First-principles data

With one-shot HSE06 on r2SCAN+rVV10 orbitals and geometries, we obtain for a free-standing (100) film of 6 cation layers cut from antipolar orthorhombic (Pbca) ZrO2 (indexed on a 10.1 × 5.3 × 5.1 Å cell, with 2 HCl taken up on each face per 27 Å² cell) (remark: not checked against measurements; sensitive to the arrangement of H; the k-mesh can miss a band edge) a χ (bulk CBM, two-surface average) of 4.04 eV.
Calculations on a free-standing (001) film of 6 cation layers cut from monoclinic (P21/c) Hf0.5Zr0.5O2 (Hf and Zr in alternate planes, at -3% biaxial strain, bare) with one-shot HSE06 on r2SCAN+rVV10 orbitals and geometries (remark: not checked against measurements; the k-mesh can miss a band edge) yield an E_vac − E_CBM(bulk) at the surface with the higher vacuum level of 3.06 eV and an EA (bulk band edge, lower-vacuum-level surface) of 2.95 eV.
With HSE06 on r2SCAN+rVV10 geometries, we obtain for a free-standing (110) film of 8 cation layers cut from monoclinic (P21/c) HfO2 (with 1 × (O replaced by NH) on each face per 38 Å² cell) (remark: not checked against measurements; sensitive to the arrangement of H; the k-mesh can miss a band edge) a χ (bulk CBM, two-surface average) of 0.91 eV.